Formula	System	Functional	Electron effective mass m* [mₑ]
GaTe	isolated sheet	DFT-PBEsol	0.27